Computed values

Q: What does DFT-r2SCAN give for KAgTe2 in P4/mbm?
A: The lightest principal electron mass is 0.26 mₑ, the electron effective mass in the heaviest direction is 1.32 mₑ, the electron density-of-states effective mass is 4.64 mₑ, the splitting between the lowest and next conduction bands at the conduction band minimum is 0.21 eV, the smallest vertical gap to the next band up among states near the conduction band edge is 0.00 eV and the minimum eigenvalue of the hole effective-mass tensor is 0.77 mₑ.

Task: estimate the r2SCAN+rVV10 result for Zr2Ni2InSb in P-4m2.
Answer: lightest principal electron mass 0.57 mₑ, electron effective mass in the heaviest direction 4.48 mₑ, electron density-of-states effective mass 1.61 mₑ, splitting between the lowest and next conduction bands at the conduction band minimum 1.30 eV, smallest vertical gap to the next band up among states near the conduction band edge 0.49 eV and minimum eigenvalue of the hole effective-mass tensor 0.17 mₑ

Task: estimate the DFT-r2SCAN result for ZrICl in C2/m.
Answer: lightest principal electron mass 0.44 mₑ, electron density-of-states effective mass 6.92 mₑ, splitting between the lowest and next conduction bands at the conduction band minimum 0.81 eV, smallest vertical gap to the next band up among states near the conduction band edge 0.51 eV, minimum eigenvalue of the hole effective-mass tensor 0.90 mₑ and hole effective mass in the heaviest direction 2.09 mₑ

Task: estimate the DFT-r2SCAN result for cinnabar (mercuric sulfide) in P3_221.
Answer: lightest principal electron mass 0.381 mₑ, electron effective mass in the heaviest direction 0.771 mₑ, electron density-of-states effective mass 0.642 mₑ, splitting between the lowest and next conduction bands at the conduction band minimum 1.90 eV, minimum eigenvalue of the hole effective-mass tensor 1.601 mₑ and hole effective mass in the heaviest direction 3.991 mₑ
Experiment gives HgS (sphalerite, F-43m) an electron mass of 0.045 m_e.

Q: What does DFT-r2SCAN give for BaCu2O2 in Fmmm?
A: The lightest principal electron mass is 0.23 mₑ, the electron effective mass in the heaviest direction is 1.30 mₑ, the electron density-of-states effective mass is 0.40 mₑ, the splitting between the lowest and next conduction bands at the conduction band minimum is 0.30 eV, the smallest vertical gap to the next band up among states near the conduction band edge is 0.23 eV and the minimum eigenvalue of the hole effective-mass tensor is 0.31 mₑ.

Q: What does DFT-r2SCAN give for TlSbS2 (thallium antimony disulfide) in C2/c?
A: The lightest principal electron mass is 0.24 mₑ, the electron effective mass in the heaviest direction is 1.71 mₑ, the electron density-of-states effective mass is 1.14 mₑ, the splitting between the lowest and next conduction bands at the conduction band minimum is 1.55 eV, the smallest vertical gap to the next band up among states near the conduction band edge is 0.29 eV and the minimum eigenvalue of the hole effective-mass tensor is 0.29 mₑ.

Task: estimate the DFT-r2SCAN result for Zr2I3Cl in Cm.
Answer: lightest principal electron mass 0.45 mₑ, electron density-of-states effective mass 4.86 mₑ, splitting between the lowest and next conduction bands at the conduction band minimum 0.95 eV, smallest vertical gap to the next band up among states near the conduction band edge 0.66 eV, minimum eigenvalue of the hole effective-mass tensor 1.01 mₑ and hole effective mass in the heaviest direction 1.75 mₑ

Q: What does DFT-r2SCAN give for SbAsO4 in P2_1/m?
A: The lightest principal electron mass is 0.52 mₑ, the electron effective mass in the heaviest direction is 2.63 mₑ, the electron density-of-states effective mass is 2.98 mₑ, the splitting between the lowest and next conduction bands at the conduction band minimum is 0.03 eV, the smallest vertical gap to the next band up among states near the conduction band edge is 0.00 eV and the absolute CBM offset between spin channels is 0.00 eV.

Q: What does r2SCAN+rVV10 give for Be2AlAsSe2 in Pmn2_1?
A: The lightest principal electron mass is 0.24 mₑ, the electron effective mass in the heaviest direction is 0.78 mₑ, the electron density-of-states effective mass is 0.40 mₑ, the splitting between the lowest and next conduction bands at the conduction band minimum is 1.32 eV, the smallest vertical gap to the next band up among states near the conduction band edge is 1.15 eV and the minimum eigenvalue of the hole effective-mass tensor is 0.17 mₑ.

Q: What does DFT-r2SCAN give for KLiIn2Sb2 in P3m1?
A: The lightest principal electron mass is 0.06 mₑ, the electron effective mass in the heaviest direction is 0.10 mₑ, the electron density-of-states effective mass is 0.07 mₑ, the splitting between the lowest and next conduction bands at the conduction band minimum is 0.86 eV, the smallest vertical gap to the next band up among states near the conduction band edge is 0.73 eV and the minimum eigenvalue of the hole effective-mass tensor is 0.12 mₑ.

Q: What does DFT-r2SCAN give for BeWN2 in R3m?
A: The lightest principal electron mass is 0.65 mₑ, the electron effective mass in the heaviest direction is 1.14 mₑ, the electron density-of-states effective mass is 3.07 mₑ, the splitting between the lowest and next conduction bands at the conduction band minimum is 0.99 eV, the smallest vertical gap to the next band up among states near the conduction band edge is 0.59 eV and the minimum eigenvalue of the hole effective-mass tensor is 0.35 mₑ.

Task: estimate the DFT-r2SCAN result for CaGaBr3 in R3c.
Answer: lightest principal electron mass 2.36 mₑ, electron effective mass in the heaviest direction 2.48 mₑ, electron density-of-states effective mass 8.03 mₑ, splitting between the lowest and next conduction bands at the conduction band minimum 0.13 eV, smallest vertical gap to the next band up among states near the conduction band edge 0.00 eV and minimum eigenvalue of the hole effective-mass tensor 1.31 mₑ